Calculated properties

With r2SCAN+U, we obtain for Rb₂KNiF₆ in No. 139 an opposite-spin valence band edge below the VBM of 1.03 eV and an onset of opposite-spin states above the bottom of the conduction band of 1.40 eV. Calculations on Cs₂AgGdBr₆ in No. 225 with r2SCAN+rVV10 yield an opposite-spin valence band edge below the VBM of 0.05 eV and an onset of opposite-spin states above the bottom of the conduction band of 0.89 eV.